First-principles data

crystal; symmetry; case; method; remark; result
Bi2Sb2SeS3Te2; Pm; -; PET-OMAD-S+D3(BJ) (machine-learned potential); -; volume 26.0 Å³ per atom
AgAl5 (100); C2/m; 21.0 Å thick film; r²SCAN; -; work function 4.08 eV
WGeSi (110); I4mm; 7.0 Å thick film; GGA-PBE; -; surface energy 1.90 J/m²
Fe2CoPd; P4/mmm; (110) surface, 3.9 Å film; GGA-PBE; -; "density of states within about 0.2 eV of the Fermi level 0.870 states/eV per atom; spin polarisation near the Fermi level -62.85 %; largest spin moment on one atom 2.954 μB"
IrCoAl2; -; (110) thin film, approximately 8 Å thick, with Ge on the outermost Al sites; GGA-PBEsol; -; work function 4.89 eV
TaWCo4; P-6m2; -; GGA-PBEsol; -; formation energy -0.15 eV per atom
Pd2As (10-10); P-62m; 11.6 Å thick film; r²SCAN; -; surface energy 0.88 J/m²
CsRb3As4O8; Pm; -; r²SCAN; doubtful; hole mass (harmonic mean over directions) 3.487 m_e
TiTaSi4; F222; molybdenum atom occupying a titanium lattice site (Mo_Ti), 1 out of 6; PET-OMAD-S (machine-learned potential); -; substitution energy 0.50 eV
alpha-tungsten disilicide; -; -; GGA-PBE; -; density of states within about 0.2 eV of the Fermi level 0.087 states/eV per atom
MnFeCo2; P4mm; (110) surface, 3.4 Å film; GGA-PBEsol; -; surface energy 2.97 J/m²
Mg4SSe3; P-6m2; -; LDA; doubtful: it includes the strain energy of another functional's geometry; formation energy -1.28 eV per atom
Fe3CoB4; Amm2; neutral carbon interstitial defect (C_i), 24-atom supercell; GGA-PBEsol; -; largest shift of a host atom 0.231 Å
BiSbSeTe2; -; lead atom occupying a bismuth lattice site (Pb_Bi) in a sheet, 1 out of 4; GGA-PBE; -; "lattice constant a 4.291 Å; lattice constant b 7.428 Å; height between the outermost atoms 7.218 Å; mean distance from the doped site to its 6 nearest neighbours 3.120 Å; change in area per atom 0.182 %"
Sc2AlN3; C2/m; -; r²SCAN; -; "lattice constant a 9.685 Å; lattice constant b 4.428 Å; lattice constant c 6.153 Å; density 4.200 g/cm³; mean distance to the nearest neighbour 2.105 Å; β of the conventional cell 107.8 °"
CoCu; C2/m; -; GGA-PBE; -; shortest distance between two atoms 2.435 Å
Tl4CdOCl4; I4/mmm; neutral Tl vacancy, 30-atom cell; WC; -; "net spin moment of the cell 1 μB; largest spin moment on one atom 0.252 μB"
InAlGa2O6; R3; -; r²SCAN; -; "shear modulus (Hill average) 96.56 GPa; Young's modulus (Hill average) 252.3 GPa; elastic constant C11 387.3 GPa; elastic constant C12 176.1 GPa; elastic constant C13 125.2 GPa; elastic constant C33 341.8 GPa"
Na3BiO4 (100); I-42m; 10.5 Å thick film; LDA; -; ionization potential 5.82 eV
arsenopyrite-type RuSbS (001); -; 8.6 Å thick film; LDA; doubtful: it includes the strain energy of another functional's geometry; surface energy 1.39 J/m²
K2PtC2 (11-20); P-3m1; 5.2 Å thick film; GGA-PBE; -; calculated smallest direct gap 1.022 eV
Mg2Zn2Si4P5N3; P1; -; SevenNet-l3i5 (machine-learned potential); -; formation energy -0.50 eV per atom
B1 hafnium mononitride; -; -; LDA; -; density of states within about 0.4 eV of the Fermi level 0.293 states/eV per atom
In4NP2As (11-20); R3m; 6.1 Å thick film; PET-OMat-S (machine-learned potential); -; surface energy 0.50 J/m²